First-principles data

the gas-phase protolysis Ru(CH2CHCH2)2(cod) + CH3OH → Ru(CH2CHCH2)(CH3O)(cod) + CH3CHCH2, cod: 1,5-cyclooctadiene by transition-state theory with Eckart tunneling on ωB97M-V//ωB97X-D3(BJ) (remark: this method missed its lab check on rates) -> log10 of the reaction probability per collision (100 °C, high-pressure limit) -17.4, log10 of the reaction probability per collision (200 °C, high-pressure limit) -14.9, log10 of the reaction probability per collision (300 °C, high-pressure limit) -13.2, log10 of the reaction probability per collision (400 °C, high-pressure limit) -12.0
Ge, ruthenium substitutional, at the measured lattice, charge -1, spin 1/2, about C3v symmetry, nucleus: Ge with 1 Ru at 2.37 Å and 3 Ge at 2.45 Å, 2.37 Å from the atom with the most spin by DD-PBE0 on HSE06 geometries (remark: sensitive to the k-mesh) -> net spin on the atom (in its Voronoi cell) 0.076 electrons
amorphous In-Ga-Zn-O (In:Ga:Zn = 2:3:1), Ga atom (bonded to 4 O; 3.72 Å from the defect) at an O vacancy holding one H (charge +1; as H on metal; the missing O was bonded to 2 Ga and 1 Zn; nearest metals Ga at 1.7 Å, Zn at 2.2 Å, Ga at 2.2 Å, Zn at 2.8 Å and Ga at 3.2 Å) by LAK on r2SCAN geometries (remark: such values missed their lab check; a learned potential made the glass; includes a lasting rearrangement of the glass) -> quadrupole coupling C_Q of ⁷¹Ga -16.1 MHz
bare Pt(111), surface Pt atom (bonded to 9 Pt, and to N of the adsorbate; 0.1 Å above the adsorbate-free surface's top heavy atom; one of 3 alike) beside adsorbed atomic N, coverage 0.94 per nm² by RPBE ΔSCF on r2SCAN+rVV10 geometries -> core-level Pt 4f7/2 binding energy (from the Fermi level, calibrated to one measured line) 71.46 eV, core-level Pt 4f7/2 binding-energy shift (relative to the substrate's own line) 0.40 eV
amorphous In-Zn oxide (In:Zn = 2:1), O atom (bonded to 1 In and 2 Zn; 3.59 Å from the defect) at an O vacancy (charge +2; the missing O was bonded to 3 In and 1 Zn; nearest metals Zn at 2.1 Å, In at 2.4 Å, In at 2.5 Å, In at 3.0 Å and Zn at 3.7 Å) by LAK on r2SCAN geometries (remark: such values missed their lab check; a learned potential made the glass; includes a lasting rearrangement of the glass) -> quadrupole coupling C_Q of ¹⁷O 4.27 MHz
reaction AlH2(Me-amd)* → AlH2* + Me-amd* on Al-terminated NiAl(100), Me-amd: N,N'-dimethylacetamidinate by RPBE//rev-vdW-DF2 (remark: this method puts whole depositions too far uphill) -> reaction energy (each species adsorbed separately) -0.06 eV
In2O3 (Ia-3) with Zr on 1.56% of the In sites (4.8×10²⁰ cm⁻³), periodic array of neutral dopants, site beside 6 O, at the undoped r2SCAN lattice, site symmetry 2, no spin-orbit coupling by LAK on r2SCAN geometries (remark: the same calculation in HSE06 missed its lab check; another form is close in energy, and other methods may prefer it) -> Fermi level above the valence band edge 2.761 eV, rise of the absorption edge 0.852 eV, optical effective mass of the electrons 0.340 m_e, unscreened plasma energy 1.39 eV
dissociation step *Ru(CO)₄ → *Ru(CO)₃ + *CO on H/Ru(0001) with 9.8 H atoms per nm² already on the surface, in-plane cell area 1.02 nm² by harmonic transition-state theory on rev-vdW-DF2 (remark: this method missed its lab check on clean surfaces' barriers; may be too fast, as any rise to the separated fragments isn't counted) -> log10 of the reaction probability per collision from the gas (300 °C, if the layer doesn't block it) 0.0